Simulation summary

InCu2 [Cmcm, orthorhombic], +0.5% biaxial strain in the (001) plane by r2SCAN+D3(BJ)-ATM -> N(E) within ~0.2 eV of EF 0.267 states/eV per atom, E(ε) − E(0) 0.246 meV/atom, average in-plane stress (tensile positive) 0.482 GPa
Li4NI [P4/nmm, tetragonal] by rVV10 -> volume 21.7 Å^3/atom
Ba2ZnO2ClBr [I4mm] by r2SCAN+D3(BJ)-ATM -> calculated minimum direct band gap 3.469 eV
scandium sesquiselenide [C2/c, monoclinic], on the lattice of Sc2S3 by PBEsol -> calculated bandgap 0.00 eV; vs expt.: unstrained Sc2Se3 (Fddd): band gap = 2.13 eV